DFT results

| Crystal | Space group | System | Theory | Remark | Result |
|---|---|---|---|---|---|
| Co3CuAl4 | P4/mmm | (110) surface, 8.0 Å film | HSE06 | doubtful: it includes the strain energy of another functional's geometry | surface energy 2.14 J/m2 |
| La<sub>3</sub>Pt<sub>2</sub>NiSn<sub>3</sub> | P-62m | - | PBEsol | - | formation energy -0.98 eV/atom |
| Ca<sub>2</sub>CdO<sub>3</sub> (001) | Immm | slab thickness = 20.0 Å | SevenNet-l3i5+D3(BJ) (machine-learned potential) | - | surface energy 1.73 J/m2 |
| KClF<sub>2</sub> | R-3m | - | LDA | doubtful: it includes the strain energy of another functional's geometry | formation energy -1.87 eV/atom |
| Zr<sub>2</sub>TiPd<sub>4</sub>Sb<sub>4</sub> | I-42m | - | r2SCAN | - | volume 22.3 Å³/atom |
| MgY2Au | P4/mmm | (110) surface, 12.9 Å film | LDA | doubtful: it includes the strain energy of another functional's geometry | surface energy 1.13 J/m2 |
| HgTl<sub>2</sub>SnI<sub>4</sub> (010) | C2/m | slab thickness = 4.6 Å | HSE12s | doubtful: it includes the strain energy of another functional's geometry | surface energy 0.07 J/m2 |
| K2HfH2F4 | Amm2 | - | r2SCAN | doubtful: the cell and its end members may not have kept one structure | energy of mixing from K2HfH6 and K2HfF6 in the P-62m structure 8.446 meV/atom |
| K2Na2SSe | P4mm | - | HSE12 | - | calculated widest gap near the Fermi level 3.470 eV; calculated gap between filled and empty levels 3.470 eV |
| Ti2Ni3Si4 | P21/c | Hf substituting for Ti, 1 in 8 | r2SCAN | - | density of states within about 0.4 eV of the Fermi level 0.428 states/eV per atom |
| Sc<sub>4</sub>InAlN<sub>6</sub> | P3m1 | carbon at the nitrogen position (site 1 of 6), 1 out of 24 | HSE06 | doubtful: it includes the strain energy of another functional's geometry | substitution energy 4.51 eV |
| ZnSiO<sub>3</sub> | Ibam | cobalt at the silicon position, 1 out of 8 | HSE06 | doubtful | calculated widest gap near the Fermi level 2.528 eV |
| AgCu<sub>2</sub>SbSe<sub>4</sub> | I-42m | bismuth at the antimony position, 1 out of 4 | LDA | - | density of states within about 0.4 eV of the Fermi level 0.391 states/eV per atom |
| YAgS<sub>2</sub> (110) | C2/m | slab thickness = 11.5 Å | r²SCAN+D3(BJ)-ATM+SOC | - | electron affinity 3.02 eV |
| Li<sub>2</sub>TeI<sub>6</sub> | R-3 | 2D slab, 1 layer thick | r²SCAN+rVV10+SOC | - | electron effective mass 1.50 m_e |
| SrCO3 | P21/m | - | r²SCAN-L | - | electron effective mass 1.39 m_e |
| CoSb<sub>2</sub>O<sub>6</sub> | P-31m | - | PBEsol | not the ground state | bulk modulus 145 GPa |
| β-CsBiS<sub>2</sub> | - | - | PBEsol | - | lattice constant a 7.849 Å; lattice constant b 9.364 Å; lattice constant c 7.330 Å |
| FePd<sub>2</sub>Ni<sub>5</sub> (100) | I4/mmm | slab thickness = 3.6 Å | r2SCAN | - | surface energy 2.19 J/m2 |
| MgAgCu2 | I4/mmm | (100) surface, 9.6 Å film | LDA | doubtful: it includes the strain energy of another functional's geometry | surface energy 1.39 J/m2 |
| CoPt<sub>2</sub>Cu | R-3m | - | PBEsol | without LO-TO splitting | highest zone-center phonon 252 cm-1 |
| ScBiSb2Se6 | - | neutral Sb vacancy (6-fold site) in a sheet, 20-atom cell | mTASK | doubtful | work function 5.88 eV |
| YNiGeSi | Cmcm | (001) surface, 4.0 Å film | r2SCAN | - | density of states within about 0.2 eV of the Fermi level 0.827 states/eV per atom |
| LiLuSTe (11-20) | P3m1 | slab thickness = 8.2 Å | HISS+SOC | - | calculated band gap 3.33 eV |